{"formula": "Gd2US5", "sg": "Pnma", "xc": "r²SCAN", "avg. Bader vol. (Gd) [Å3]": 16.6, "avg. Bader vol. (U) [Å3]": 18.6, "avg. Bader vol. (S) [Å3]": 24.7}